Computed values

| Formula | Space group | Functional | Formation enthalpy [eV per atom] |
|---|---|---|---|
| Ba2RhSbN | #123 | r²SCAN+rVV10 | -0.81 |
| Ba2Ag4BiAs3 | #115 | r²SCAN+rVV10 | -0.55 |